At the r2SCAN+rVV10 level, CaSb₂Te₄ (R-3m, rhombohedral) shows a lattice thermal conductivity in its best direction at 300 K by the Boltzmann equation in r2SCAN of 2.69 W/(m K). At the r²SCAN level, BeGeAs2 (I-42d) (temperature: 300) shows a lattice thermal conductivity in its best direction at 300 K by the Boltzmann equation in r2SCAN of 46.29 W/(m K), a mean lattice thermal conductivity with one isotope of each element at 300 K by the Boltzmann equation in r2SCAN of 48.66 W/(m K), a share of the heat-carrying phonons' scattering that is by four-phonon collisions at 300 K by the Boltzmann equation in r2SCAN of 6.1 %, a free path beyond which half of the heat is carried at 300 K by the Boltzmann equation in r2SCAN of 332.0 nm, a lattice thermal conductivity along a at 300 K by the Boltzmann equation in r2SCAN of 46.29 W/(m K) and a lattice thermal conductivity along b at 300 K by the Boltzmann equation in r2SCAN of 46.29 W/(m K). According to r2SCAN+rVV10, Zn₃InNS₃ (R3m, rhombohedral) (temperature: 300, grain: 20) has a lattice thermal conductivity in its best direction at 300 K by the Boltzmann equation in r2SCAN of 32.30 W/(m K), a mean lattice thermal conductivity with one isotope of each element at 300 K by the Boltzmann equation in r2SCAN of 30.62 W/(m K), a share of the heat-carrying phonons' scattering that is by four-phonon collisions at 300 K by the Boltzmann equation in r2SCAN of 18.0 %, a free path beyond which half of the heat is carried at 300 K by the Boltzmann equation in r2SCAN of 309.3 nm, a lattice thermal conductivity along a at 300 K by the Boltzmann equation in r2SCAN of 32.30 W/(m K) and a lattice thermal conductivity along b at 300 K by the Boltzmann equation in r2SCAN of 32.30 W/(m K). According to r²SCAN, Li₆C₃Cl₂ (P2₁/c, monoclinic) has a lattice thermal conductivity in its best direction at 300 K by the Boltzmann equation in r2SCAN of 2.03 W/(m K).